formula  system  method  force pulling the GeH fragment back toward the surface at 13.06 fs [eV/Å]  force pulling the GeH fragment back toward the surface at 23.64 fs [eV/Å]  force pulling the GeH fragment back toward the surface at 39.04 fs [eV/Å]  force pulling the GeH fragment back toward the surface at 56.64 fs [eV/Å]  force pulling the GeH fragment back toward the surface at 77.33 fs [eV/Å]  force pulling the GeH fragment back toward the surface at 99.96 fs [eV/Å]
Ge(100)-(2×1) with one SH and one H on each dimer, all SH on the same side of the dimer row  recoil ejection of GeH from the surface, individual trajectory after a 7.901 eV surface-normal kick toward the vacuum on GeH as a whole, linked to the slab by 3 Ge–Ge bonds, its Ge located 2.34 Å below the uppermost atom, 1.28 nm² cell at 0 K  r²SCAN molecular dynamics  3.22  4.00  2.56  1.05  1.05  0.88